Calculated properties

r2SCAN on a learned potential's geometries run on single O atom inserted into amorphous Ti42C17N41, ensemble average over cells (remark: an unconverged hop may be higher; a learned potential made the glass) finished: average hop distance along the lowest-barrier percolating path = 1.4 Å
r2SCAN on a learned potential's geometries run on an extra N atom in amorphous Ti35Si22N43, mean over cells (remark: exchange with the host's own atoms wasn't searched, and may be easier; a learned potential made the glass) finished: average hop distance along the lowest-barrier percolating path = 1.2 Å